Calculated properties

With PBE0-D3(BJ)/SMD//B3LYP-D4, we obtain for the aqueous cleavage of the Si-O bond of Si(OH)2-O in the ring Si(OH)2O(SiH2O) (a cluster model of strained SiO2) by HF with HCl (3 further explicit waters, etchant at 1 mol/L, its parts already together, associative path) (remark: this method missed its lab check; a structure keeps a stray imaginary mode) a Gibbs free energy change for forming the intermediate adduct from the separated reactants at 25 °C of -19.2 kJ/mol.